shorted MIM capacitor with a wurtzite GaN(0001) dielectric and Ni(111) electrodes, t_FE = 8 cation layers, Ni (FCC) strained to match the FE, single domain, abrupt metal/FE interfaces by PBEsol with a finer k-mesh on r2SCAN+rVV10 geometries (remark: the same calculation in HSE06 missed its lab check; in GaN, electron barriers came out too high and hole barriers too low) -> conduction-band offset from the electrode Fermi level (P away from the interface) 0.62 eV, conduction-band offset from the electrode Fermi level (P toward the interface) 1.12 eV, hole Schottky barrier height with polarization pointing away from the interface 1.26 eV, Schottky barrier for holes Φ_Bp (P toward the contact) 0.77 eV
orthorhombic (Pca2_1) HfO2(001) ferroelectric capacitor with C-terminated TaC(111) electrodes at zero bias, 8 cation planes thick, rock-salt TaC strained to fit the film, single domain, polarization counted from cubic fluorite by TASK on r2SCAN+rVV10 geometries (remark: the same calculation in HSE06 missed its lab check; an electrode reconstructed; an interface reacted) -> conduction-band offset from the electrode Fermi level (P away from the interface) 3.27 eV, conduction-band offset from the electrode Fermi level (P toward the interface) 3.79 eV, hole Schottky barrier height with polarization pointing away from the interface 2.70 eV, Schottky barrier for holes Φ_Bp (P toward the contact) 2.18 eV
ferroelectric orthorhombic (Pca2_1) ZrO2(111) sandwiched between short-circuited Rh(111) electrodes, 6 cation layers, mismatch taken up by straining the fcc Rh, abrupt interfaces, no domain walls, P = 0 taken at cubic fluorite by PBEsol on r2SCAN+rVV10 geometries (remark: the same calculation in HSE06 missed its lab check) -> conduction-band offset from the electrode Fermi level (P away from the interface) 1.63 eV, conduction-band offset from the electrode Fermi level (P toward the interface) 1.73 eV, hole Schottky barrier height with polarization pointing away from the interface 2.19 eV, Schottky barrier for holes Φ_Bp (P toward the contact) 2.08 eV
shorted FeCAP made of (001)-oriented Pca21 Hf0.5Zr0.5O2 and W(110) electrodes, 8 cation planes thick, ordered alloy, bcc W strained to fit the film, abrupt single-domain model, polarization counted from cubic fluorite, with Nb in place of all the outermost cations and 1/2 O added for each outermost cation at its top interface, polarized away from the top interface by HSE06 band edges on the r2SCAN+rVV10 line-up (remark: this method missed its lab check) -> conduction-band offset from the electrode Fermi level (P away from the interface) 2.14 eV, conduction-band offset from the electrode Fermi level (P toward the interface) 2.35 eV, hole Schottky barrier height with polarization pointing away from the interface 3.64 eV, Schottky barrier for holes Φ_Bp (P toward the contact) 3.44 eV
shorted FeCAP made of (001)-oriented Pca21 Hf0.5Zr0.5O2 and Mo(110) electrodes, 8 cation planes thick, ordered alloy, bcc Mo strained to fit the film, abrupt single-domain model, polarization counted from cubic fluorite, with 1 O removed for each outermost cation at its top interface, polarized away from the top interface by TASK on r2SCAN+rVV10 geometries (remark: the same calculation in HSE06 missed its lab check) -> conduction-band offset from the electrode Fermi level (P away from the interface) 1.66 eV, conduction-band offset from the electrode Fermi level (P toward the interface) 1.86 eV, hole Schottky barrier height with polarization pointing away from the interface 3.68 eV, Schottky barrier for holes Φ_Bp (P toward the contact) 3.48 eV
NbN(001)/Pca2_1-Hf0.5Zr0.5O2(001)/NbN(001) capacitor under short-circuit boundary conditions, d = 8 cation planes, ordered cation sublattice, B1-phase NbN strained to be commensurate with the film, one domain, abrupt junctions, P referred to the cubic fluorite parent phase by LDA on r2SCAN+rVV10 geometries (remark: the same calculation in HSE06 missed its lab check; the electrode is strained by up to 6.6%; the film became distorted at an interface) -> conduction-band offset from the electrode Fermi level (P away from the interface) 1.79 eV, conduction-band offset from the electrode Fermi level (P toward the interface) 1.06 eV, hole Schottky barrier height with polarization pointing away from the interface 2.19 eV, Schottky barrier for holes Φ_Bp (P toward the contact) 2.92 eV
short-circuited SrRuO3/BaTiO3/SrRuO3 (001) capacitor with a tetragonal P4mm film and SrO-terminated electrodes, 21 cation layers, TiO2-terminated, cubic perovskite SrRuO3 strained to match the film, abrupt interfaces, single domain by PBEsol on r2SCAN+rVV10 geometries (remark: the same calculation in HSE06 missed its lab check; a band edge may be pinned at the Fermi level) -> conduction-band offset from the electrode Fermi level (P away from the interface) 0.89 eV, conduction-band offset from the electrode Fermi level (P toward the interface) 0.12 eV, hole Schottky barrier height with polarization pointing away from the interface 0.92 eV, Schottky barrier for holes Φ_Bp (P toward the contact) 1.69 eV
short-circuited capacitor of tetragonal P4mm BaTiO3(001) with O-terminated RuO2(110) electrodes, 11 cation planes thick, ending in BaO, rutile RuO2 strained to fit the film, single domain by RPBE on r2SCAN+rVV10 geometries (remark: the same calculation in HSE06 missed its lab check; an interface reacted; sensitive to spin) -> conduction-band offset from the electrode Fermi level (P away from the interface) 0.67 eV, conduction-band offset from the electrode Fermi level (P toward the interface) 0.57 eV, hole Schottky barrier height with polarization pointing away from the interface 1.22 eV, Schottky barrier for holes Φ_Bp (P toward the contact) 1.31 eV
IrAl(001)/BaTiO3(001)/IrAl(001) capacitor (P4mm film, Ir-terminated electrodes) under short-circuit boundary conditions, 17-cation-layer film, BaO termination, CsCl-structured IrAl strained to the film lattice, abrupt monodomain model by spin-polarized r2SCAN+rVV10 on geometries relaxed without spin (remark: the same calculation in HSE06 missed its lab check; the electrode is strained by up to 6.2%; carriers spilled into the film in r2SCAN+rVV10, so barriers and fields reflect a pinned band edge, not the interface) -> conduction-band offset from the electrode Fermi level (P away from the interface) -0.32 eV, conduction-band offset from the electrode Fermi level (P toward the interface) 0.67 eV, hole Schottky barrier height with polarization pointing away from the interface 2.56 eV, Schottky barrier for holes Φ_Bp (P toward the contact) 1.58 eV
short-circuited SrRuO3/PbTiO3/SrRuO3 (001) capacitor with a tetragonal P4mm film and RuO2-terminated electrodes, 25 cation layers, PbO-terminated, cubic perovskite SrRuO3 strained to match the film, abrupt interfaces, single domain by TASK on r2SCAN+rVV10 geometries (remark: the same calculation in HSE06 missed its lab check; carriers spilled into the film in r2SCAN+rVV10, so barriers and fields reflect a pinned band edge, not the interface) -> conduction-band offset from the electrode Fermi level (P away from the interface) 1.65 eV, conduction-band offset from the electrode Fermi level (P toward the interface) 0.05 eV, hole Schottky barrier height with polarization pointing away from the interface 0.86 eV, Schottky barrier for holes Φ_Bp (P toward the contact) 2.46 eV
shorted FeCAP made of (001)-oriented Pca21 Hf0.5Zr0.5O2 and Al(111) electrodes, 8 cation layers, ordered cation arrangement, fcc aluminum pseudomorphic to the film, single ferroelectric domain, abrupt junctions, P relative to centrosymmetric cubic fluorite by RPBE on r2SCAN+rVV10 geometries (remark: the same calculation in HSE06 missed its lab check; the electrode is strained by up to 6.9%) -> conduction-band offset from the electrode Fermi level (P away from the interface) 1.32 eV, conduction-band offset from the electrode Fermi level (P toward the interface) 1.33 eV, hole Schottky barrier height with polarization pointing away from the interface 2.81 eV, Schottky barrier for holes Φ_Bp (P toward the contact) 2.80 eV
short-circuited Pt(001)/PbTiO3(001)/Pt(001) capacitor with a tetragonal P4mm film, 17 cation planes thick, ending in PbO, fcc Pt strained to fit the film, abrupt single-domain model, with Sr in place of all the outermost cations at its top interface, polarized away from the top interface by PBEsol on r2SCAN+rVV10 geometries (remark: the same calculation in HSE06 missed its lab check) -> conduction-band offset from the electrode Fermi level (P away from the interface) 1.33 eV, conduction-band offset from the electrode Fermi level (P toward the interface) 0.72 eV, hole Schottky barrier height with polarization pointing away from the interface 0.35 eV, Schottky barrier for holes Φ_Bp (P toward the contact) 0.96 eV
short-circuited Pt(001)/BaTiO3(001)/Pt(001) capacitor with a tetragonal P4mm film, 17 cation planes thick, ending in BaO, at -3% biaxial strain, fcc Pt strained to fit the film, single domain by r2SCAN+rVV10 (remark: the same calculation in HSE06 missed its lab check; an interface reacted) -> conduction-band offset from the electrode Fermi level (P away from the interface) 0.51 eV, conduction-band offset from the electrode Fermi level (P toward the interface) 0.81 eV, hole Schottky barrier height with polarization pointing away from the interface 1.81 eV, Schottky barrier for holes Φ_Bp (P toward the contact) 1.50 eV
short-circuited SrNbO3/PbTiO3/SrNbO3 (001) capacitor with a tetragonal P4mm film and SrO-terminated electrodes, 17 cation layers, TiO2-terminated, cubic perovskite SrNbO3 strained to match the film, abrupt interfaces, single domain by r2SCAN+rVV10 (remark: the same calculation in HSE06 missed its lab check; sensitive to the k-mesh; carriers spilled into the film in r2SCAN+rVV10, so barriers and fields reflect a pinned band edge, not the interface) -> conduction-band offset from the electrode Fermi level (P away from the interface) -0.02 eV, conduction-band offset from the electrode Fermi level (P toward the interface) -0.52 eV, hole Schottky barrier height with polarization pointing away from the interface 1.92 eV, Schottky barrier for holes Φ_Bp (P toward the contact) 2.43 eV
shorted MIM capacitor with a wurtzite Al0.67Sc0.33N(0001) dielectric and Pt(111) electrodes, 8 cation planes thick, ordered alloy with zigzag chains of the rarer cation, fcc Pt strained to fit the film, abrupt single-domain model, with 1/3 N removed and 1/3 O added for each outermost cation at its top interface, polarized away from the top interface by TASK on r2SCAN+rVV10 geometries (remark: the same calculation in HSE06 missed its lab check) -> conduction-band offset from the electrode Fermi level (P away from the interface) 2.50 eV, conduction-band offset from the electrode Fermi level (P toward the interface) 2.71 eV, hole Schottky barrier height with polarization pointing away from the interface 1.49 eV, Schottky barrier for holes Φ_Bp (P toward the contact) 1.28 eV
a shorted capacitor of wurtzite Al0.67Sc0.33N (0001) between Al(111) electrodes, 8 cation planes thick, ordered alloy with zigzag chains of the rarer cation, fcc Al strained to fit the film, abrupt single-domain model, with 1/3 N added for each outermost cation at its top interface, polarized toward the top interface by r2SCAN+rVV10 (remark: the same calculation in HSE06 missed its lab check; an electrode reconstructed) -> conduction-band offset from the electrode Fermi level (P away from the interface) 0.86 eV, conduction-band offset from the electrode Fermi level (P toward the interface) 0.86 eV, hole Schottky barrier height with polarization pointing away from the interface 2.45 eV, Schottky barrier for holes Φ_Bp (P toward the contact) 2.45 eV
wurtzite-phase AlN (0001) layer between two grounded Mo-terminated MoN (0001) contacts, single-domain film of 8 cation layers, abrupt interfaces, NiAs-type MoN coherently strained to the film by TASK on r2SCAN+rVV10 geometries (remark: the same calculation in HSE06 missed its lab check) -> conduction-band offset from the electrode Fermi level (P away from the interface) 3.23 eV, conduction-band offset from the electrode Fermi level (P toward the interface) 3.89 eV, hole Schottky barrier height with polarization pointing away from the interface 2.80 eV, Schottky barrier for holes Φ_Bp (P toward the contact) 2.13 eV
a shorted capacitor of tetragonal (P4mm) KNbO3 (001) between Al(001) electrodes, 16 cation planes thick, ending in NbO2 below and KO above, fcc Al strained to fit the film, abrupt single-domain model, polarized toward the top interface by HSE06 band edges on the r2SCAN+rVV10 line-up (remark: this method missed its lab check; an electrode reconstructed; sensitive to the k-mesh; carriers spilled into the film in r2SCAN+rVV10, so barriers and fields reflect a pinned band edge, not the interface) -> conduction-band offset from the electrode Fermi level (P away from the interface) -0.19 eV, conduction-band offset from the electrode Fermi level (P toward the interface) -0.11 eV, hole Schottky barrier height with polarization pointing away from the interface 3.10 eV, Schottky barrier for holes Φ_Bp (P toward the contact) 3.02 eV
shorted FeCAP made of (001)-oriented Pca21 Hf0.5Zr0.5O2 and Au(111) electrodes, 8 cation layers, ordered cation arrangement, fcc gold pseudomorphic to the film, single ferroelectric domain, abrupt junctions, P relative to centrosymmetric cubic fluorite by TASK on r2SCAN+rVV10 geometries (remark: the same calculation in HSE06 missed its lab check; an electrode reconstructed) -> conduction-band offset from the electrode Fermi level (P away from the interface) 3.35 eV, conduction-band offset from the electrode Fermi level (P toward the interface) 3.31 eV, hole Schottky barrier height with polarization pointing away from the interface 2.06 eV, Schottky barrier for holes Φ_Bp (P toward the contact) 2.10 eV
shorted FeCAP made of (111)-oriented Pca21 Hf0.5Zr0.5O2 and Ru(0001) electrodes, t_FE = 6 cation layers, ordered cations, hcp-Ru strained to the FE lattice, abrupt monodomain model, P vs. cubic fluorite, 1/4 extra O per outermost cation at the FE/top electrode interface, P_up state by PBEsol with a finer k-mesh on r2SCAN+rVV10 geometries (remark: the same calculation in HSE06 missed its lab check) -> conduction-band offset from the electrode Fermi level (P away from the interface) 1.57 eV, conduction-band offset from the electrode Fermi level (P toward the interface) 1.71 eV, hole Schottky barrier height with polarization pointing away from the interface 2.46 eV, Schottky barrier for holes Φ_Bp (P toward the contact) 2.32 eV
a shorted capacitor of wurtzite Al0.67Sc0.33N (0001) between Ti-ended TiN(111) electrodes, 8 cation planes thick, ordered alloy with zigzag chains of the rarer cation, at +1% biaxial strain, rock-salt TiN strained to fit the film, abrupt single-domain model by PBEsol with a finer k-mesh on r2SCAN+rVV10 geometries (remark: the same calculation in HSE06 missed its lab check) -> conduction-band offset from the electrode Fermi level (P away from the interface) 0.45 eV, conduction-band offset from the electrode Fermi level (P toward the interface) 1.38 eV, hole Schottky barrier height with polarization pointing away from the interface 2.37 eV, Schottky barrier for holes Φ_Bp (P toward the contact) 1.43 eV
orthorhombic (Pca2_1) Hf0.5Zr0.5O2(111) ferroelectric capacitor with N-terminated MoN(0001) electrodes at zero bias, idealized single-domain stack with sharp interfaces, ordered alloy film of 6 cation planes, its in-plane lattice imposed on MoN (NiAs prototype), polarization taken as the change from cubic fluorite by RPBE on r2SCAN+rVV10 geometries (remark: the same calculation in HSE06 missed its lab check; the electrode is strained by up to 5.4%; an electrode reconstructed) -> conduction-band offset from the electrode Fermi level (P away from the interface) 2.72 eV, conduction-band offset from the electrode Fermi level (P toward the interface) 2.49 eV, hole Schottky barrier height with polarization pointing away from the interface 1.39 eV, Schottky barrier for holes Φ_Bp (P toward the contact) 1.63 eV
shorted MIM capacitor with a wurtzite Al0.67Sc0.33N(0001) dielectric and Ta(110) electrodes, 8 cation planes thick, ordered alloy with zigzag chains of the rarer cation, bcc Ta strained to fit the film, single domain by TASK on r2SCAN+rVV10 geometries (remark: the same calculation in HSE06 missed its lab check; the electrode is strained by up to 5.2%; an interface reacted) -> conduction-band offset from the electrode Fermi level (P away from the interface) 1.15 eV, conduction-band offset from the electrode Fermi level (P toward the interface) 1.30 eV, hole Schottky barrier height with polarization pointing away from the interface 2.81 eV, Schottky barrier for holes Φ_Bp (P toward the contact) 2.65 eV
orthorhombic (Pca2_1) HfO2(001) ferroelectric capacitor with B-terminated TiB2(0001) electrodes at zero bias, thickness 8 cation planes, AlB2-structured TiB2 strained in plane to the ferroelectric, atomically sharp interfaces, monodomain, polarization with respect to the cubic fluorite phase by TASK on r2SCAN+rVV10 geometries (remark: the same calculation in HSE06 missed its lab check) -> conduction-band offset from the electrode Fermi level (P away from the interface) 2.96 eV, conduction-band offset from the electrode Fermi level (P toward the interface) 3.55 eV, hole Schottky barrier height with polarization pointing away from the interface 2.98 eV, Schottky barrier for holes Φ_Bp (P toward the contact) 2.38 eV